Calculated properties

crystal & system & theory & remark & ⁶⁷Zn C_Q [MHz] & quadrupolar asymmetry parameter η$_Q$ \\
\hline
low-density a-InGaZnO$_4$ (ρ = 5.24 g/cm³) & Zn atom (bonded to 4 O at 1.92 to 2.22 Å), defect-free, quenched sample 2 & DFT-r2SCAN & such values missed their lab check; a learned potential made the glass; the sign means little, as η is near 1 & 27.7 & 0.93 \\